Computed values

* amorphous InGaZnO$_4$ generated with a cooling rate of 270 K/ps, H atom (neighbours Ga at 1.72 Å (which has 4 O), In at 1.93 Å (5 O); nearest O at 2.41 and 2.50 Å) at an O vacancy holding two H (charge +2; as one H on metal and a hydroxyl; the missing O was bonded to 2 In and 2 Ga; nearest metals Ga at 1.8 Å, In at 2.0 Å, Ga at 2.4 Å, In at 2.6 Å and In at 3.7 Å): HSE06 on r2SCAN geometries (remark: such values missed their lab check, which had only other elements; a learned potential made the glass) ²H quadrupolar coupling constant (C_Q) 0.079 MHz, asymmetry parameter of the nuclear quadrupole interaction 0.04